compound & symmetry & system & method & remark & result \\
\hline
monoclinic Pt₅PdTe₆S₆ & Cm & - & r2SCAN+D3(BJ) & - & ΔHf -0.38 eV per atom \\
rhombohedral Ag₃PO₃ & R3c & - & r2SCAN+D4 & - & volume per atom 13.4 Å³/atom \\
hexagonal AcAt₃ & P6₃/m & - & hybrid DFT (HSE06) & - & unit-cell parameter a 9.282 Å; lattice parameter c 4.963 Å; density ρ 7.685 g/cm^3; average nearest-neighbor distance 3.499 Å; shortest interatomic distance d_min 3.499 Å \\
SrNi2In2 & C2/m & (110) surface, 11.4 Å film & hybrid DFT (HSE06) & - & calculated E_gap 0.00 eV \\
triclinic Ag₂Zn₂AlGaSe₆ & P1 & - & DFT (r2SCAN) & - & isotropic aggregate VS 2.036 km s⁻¹; Debye temperature from elastic constants 235.6 K \\
tetragonal KNaMg₂P₂ & P4mm & neutral magnesium vacancy, cell size N_atoms = 24 & DFT (r2SCAN) & doubtful: the moment doesn't fit the electron count, so bands are partly filled on this k-mesh & total magnetic moment per cell 1.128 μ_B; highest spin magnetic moment among all atomic sites 0.233 μ_B \\
rhombohedral YBr₃ & R-3 & nanosheet, 1L & HSE06+D3(BJ) & - & calculated E_gap 5.34 eV \\
TiIrAu & C2/m & (100) surface, 17.4 Å film & optB88-vdW & - & density of states N(E) averaged over approximately EF ± 0.2 eV 0.830 states/eV per atom \\
rhombohedral MgScPd₄Ga₂(10-10) surface & R-3m & 5.1 Å slab & DFT (r2SCAN) & - & average nearest-neighbor distance 2.575 Å; slab thickness d between the centres of the outermost atoms 3.722 Å; shortest interatomic distance d_min 2.535 Å \\
monoclinic Co₅Pt₃Ge₄ & Pm & - & PET-OMat-S (machine-learned potential) & - & volume per atom 13.3 Å³/atom \\
orthorhombic Ti₄ZnN₂ & Cmcm & - & DFT (r2SCAN) & - & density of states N(E) averaged over approximately EF ± 0.4 eV 0.434 states/eV per atom \\
GeSbTe & Pnna & sheet, 2 layers & rev-vdW-DF2 & - & cleavage energy Ecl 0.36 J m-2 \\